Computed values

Calculations on a Zn atom (bonded to 4 O; 3.43 Å from the defect) at an O vacancy (charge 0; the missing O was bonded to 2 In and 1 Zn; nearest metals In at 2.0 Å, In at 2.1 Å, Zn at 2.6 Å, Zn at 2.8 Å and Zn at 3.4 Å) in amorphous In-Zn oxide (In:Zn = 1:3) with r²SCAN (remark: not checked against measurements; a learned potential made the glass; it may ionize in a larger cell; with the core hole its sign may differ) yield a Zn 1s BE shift (initial state only) vs. mean Zn BE of the defect-free film of -0.08 eV and a change in the atom's initial-state Zn 1s binding energy on introducing the defect of 0.08 eV.

With r²SCAN, we obtain for a Zn atom (with a share of the trapped electrons; neighbours O at 2.00, 2.09 and 2.17 Å; nearest metal Ga at 2.44 Å; 5.45 Å from the defect) at an O vacancy holding one H (charge -1; as H on metal; the missing O was bonded to 2 Ga and 1 Zn; nearest metals Zn at 1.7 Å, Ga at 1.9 Å, Zn at 2.5 Å, Zn at 3.0 Å and Ga at 3.1 Å) in amorphous Ga-Zn oxide (Ga:Zn = 1:1) (remark: not checked against measurements; a learned potential made the glass; metals trap two of the electrons; includes a lasting rearrangement of the glass; without the cell's charged background, about 0.2 eV higher per unit of positive charge; with the core hole its sign may differ) a Zn 1s BE shift (initial state only) vs. mean Zn BE of the defect-free film of 0.61 eV and a change in the atom's initial-state Zn 1s binding energy on introducing the defect of 0.36 eV.

Calculations on a Zn atom (neighbours O at 1.91, 1.99 and 2.11 Å; H at 1.63 Å; nearest metal Zn at 2.67 Å; 1.63 Å from the defect) at an O vacancy holding one H (charge +1; as H on metal; the missing O was bonded to 1 In and 3 Zn; nearest metals Zn at 1.9 Å, Zn at 1.9 Å, In at 2.4 Å, Zn at 2.8 Å and In at 3.0 Å) in a-InZnO (In:Zn = 1:2) with r²SCAN (remark: not checked against measurements; a learned potential made the glass; includes a lasting rearrangement of the glass; without the cell's charged background, about 0.2 eV higher per unit of positive charge; with the core hole its sign may differ) yield a Zn 1s BE shift (initial state only) vs. mean Zn BE of the defect-free film of 0.79 eV and a change in the atom's initial-state Zn 1s binding energy on introducing the defect of 0.56 eV.

With r²SCAN, we obtain for a Zn atom (bonded to 4 O; 3.74 Å from the defect) at an O vacancy (charge +2; the missing O was bonded to 4 In; nearest metals In at 2.4 Å, In at 2.4 Å, In at 2.7 Å, In at 2.9 Å and Zn at 3.6 Å) in a-InZnO (In:Zn = 2:1) (remark: not checked against measurements; a learned potential made the glass; without the cell's charged background, about 0.2 eV higher per unit of positive charge; with the core hole its sign may differ) a Zn 1s BE shift (initial state only) vs. mean Zn BE of the defect-free film of -0.09 eV and a change in the atom's initial-state Zn 1s binding energy on introducing the defect of 0.11 eV.

Calculations on a Zn atom (bonded to 5 O; 3.17 Å from the defect) at an O vacancy (charge +2; the missing O was bonded to 2 Ga and 1 Zn; nearest metals Zn at 2.6 Å, Ga at 2.9 Å, Ga at 3.0 Å, Zn at 3.1 Å and Zn at 3.2 Å) in amorphous In-Ga-Zn oxide (In:Ga:Zn = 1:1:2) with r²SCAN (remark: not checked against measurements; a learned potential made the glass; includes a lasting rearrangement of the glass; without the cell's charged background, about 0.2 eV higher per unit of positive charge; with the core hole its sign may differ) yield a Zn 1s BE shift (initial state only) vs. mean Zn BE of the defect-free film of -0.02 eV and a change in the atom's initial-state Zn 1s binding energy on introducing the defect of 0.32 eV.

Calculations on a Zn atom (with a share of the trapped electrons; neighbours O at 1.96, 1.99 and 2.08 Å; nearest metal Zn at 2.48 Å; 1.87 Å from the defect) at an O vacancy (charge 0; the missing O was bonded to 4 Zn; nearest metals Zn at 1.5 Å, Zn at 1.5 Å, Zn at 1.9 Å, Zn at 2.4 Å and Zn at 3.4 Å) in a-GaZnO (Ga:Zn = 1:5) with r²SCAN (remark: not checked against measurements; a learned potential made the glass; with the core hole its sign may differ) yield a Zn 1s BE shift (initial state only) vs. mean Zn BE of the defect-free film of 0.92 eV and a change in the atom's initial-state Zn 1s binding energy on introducing the defect of 0.63 eV.